| Formula | Symmetry | Case | Method | ħω_min of the three N normal modes (frozen host) [meV] | N LVM energy (middle of 3 modes, fixed host) [meV] | ħω_max of the three N modes (fixed host) [meV] |
|---|---|---|---|---|---|---|
| Ta2AlC | No. 194 | one N atom captured by the C monovacancy, nearest neighbors of N: 6 Ta | r²SCAN | 65 | 67 | 67 |
| Mo2C | No. 60 | one N atom captured by the Mo monovacancy, 5-fold Mo-coordinated N, matrix C moved away from the lattice positions | r²SCAN | 53 | 68 | 72 |
| Ta2C | P-3m1 | N migration by the interstitial mechanism, at the highest saddle for diffusion in three dimensions, N next to 6 Ta, host C displaced off the lattice sites | r²SCAN | 60 | 64 | 75 |